First-principles data

r²SCAN+U predicts that Ba5Cr5O14 (C2/m) has a shortest Cr–O bond length of 1.69 angstrom and a shortest Ba–O bond length of 2.66 angstrom.